Task: estimate the HISS result for a (010) slab of indium manganese zirconium sulfide (In₂MnZr₂S₆) (space group No. 12) (16.3 Å film) (remark: not the ground state).
Answer: largest spin moment on one atom 4.585 μB